Computed values

According to r²SCAN+U, ZnCrF<sub>5</sub> (P2<sub>1</sub>/c, monoclinic) has a hole effective density of states (Nv) at 300 K of 9.5e+20 per cm³, a splitting between the top valence band and the next same-spin band of 0.00 eV and an energy separation between the spin-up and spin-down valence-band maxima of 1.56 eV.
According to r²SCAN, LaH(CN<sub>2</sub>) (P2<sub>1</sub>/m, monoclinic) has a N 2p orbital occupancy per atom of 3.8, a centroid of the occupied N 2p PDOS (E<sub>VBM</sub> = 0) of -3.22 eV, a H 1s orbital occupancy per atom of 1.2 and a centroid of the occupied H 1s PDOS (E<sub>VBM</sub> = 0) of -1.18 eV.
At the r²SCAN level, Zr<sub>2</sub>IrGa<sub>2</sub> (P4/mnc, tetragonal) shows a mean atoms-in-molecules (AIM) charge on Zr of 1.51 e, a mean atoms-in-molecules (AIM) charge on Ir of -1.57 e and a mean atoms-in-molecules (AIM) charge on Ga of -0.73 e.
At the r²SCAN+rVV10 level, AgOsOCl<sub>4</sub> (P-1, triclinic) shows a Cl 3p orbital occupancy per atom of 5.4 and an occupied Cl 3p band center relative to the Fermi level of -3.13 eV.